Crystal & Symmetry & Case & Method & Slip vector magnitude [Å] \\
\hline
GaAs & F$\bar{4}$3m & glide on (111) with slip vector 1/2[1$\bar{1}$0], shuffle-type slip, both in-plane axes shortened by 2% & DFT (r2SCAN) & 3.928 \\
CoAl & Pm-3m & slip by [001] on (110) & DFT (r2SCAN) & 2.823 \\
CoSi2 & Fm-3m & slip by [100] on (001), between atomic planes 1.29 Å apart, under 3% compressive strain along the plane's normal, counting the work against that constant stress & DFT (r2SCAN) & 5.316 \\
Zn & P6$_3$/mmc & glide on (10$\bar{1}$1) with slip vector 1/3[$\bar{1}$2$\bar{1}$0] & DFT (r2SCAN) & 2.604 \\